Computed values

| Formula | Symmetry | Case | Method | Remark | Formation energy with Fermi level in mid gap [eV] | Most stable charge with Fermi level in mid gap [e] |
|---|---|---|---|---|---|---|
| Si2CN4 (silicon carbodiimide nitride) | Aea2 | Al dopant on a Si site, with the pure elements as reservoirs | r²SCAN with HSE06 band edges | not checked against measurements | -0.36 | -1 |
| monoclinic ZrO2 | P21/c | Bi on Zr's site, with the pure elements as reservoirs | r²SCAN with HSE06 band edges | not checked against measurements | 8.30 | -1 |